Crystal, Symmetry, System, Method, Result
orthorhombic Y4AgTe, "Pnma, #62", neutral Te vacancy, r2SCAN+rVV10, change in total supercell magnetisation on introducing a vacancy 2.8 Bohr magnetons
orthorhombic Ag2SiTeS2, "Imm2, #44", -, r2SCAN+rVV10, volumetric mass density 5.02 g/cm³; formation energy ΔEcp relative to the most competing phases 109 meV atom⁻¹; cohesive energy 3.61 eV/atom
Li2CaAu3, P63/mmc, -, r²SCAN, magnetic moment per atom 0.00 μB per atom
Gd2RhSi3, P6/mmm, -, r²SCAN, modulus of rigidity 69 GPa; Young modulus 170 GPa
orthorhombic YMoO3, "Pnma, #62", -, "HSE06, on the structure from r2SCAN, of the electrons alone, at long wavelengths", optical anisotropy Δn 0.141; refr. index 2.334
orthorhombic HfMoO4, "Cmmm, #65", -, r²SCAN, volumetric mass density 7.78 g/cm³; formation energy ΔEcp relative to the most competing phases 128 meV atom⁻¹; cohesive energy 6.72 eV/atom
(110)-oriented tetragonal CuHg2AlS4 surface, "I-4, #82", -, r²SCAN, E_surf 0.54 J/m2
(100)-oriented orthorhombic La5Pb2Sn2 surface, "Cmce, #64", -, r2SCAN+rVV10, WF 4.21 eV
(310)-oriented cubic BaPd4Bi12 surface, "Im-3, #204", slab: large, the study of adsorption in BEEF-vdW (on RPBE's structures), BEEF-vdW ensemble spread of the H* binding energy 0.08 eV
MgPd2Sb, Fm-3m, compare: mixture, DFT-LDA, calculated LDA band gap 0.00 eV
CsBiMgSe3, Cmcm, -, r2SCANh, atomic volume 32.8 Å^3/atom
monoclinic Ca8CrMo15O32, "C2/m, #12", -, r2SCAN+U, volumetric mass density 5.10 g/cm³; formation energy ΔEcp relative to the most competing phases 37 meV atom⁻¹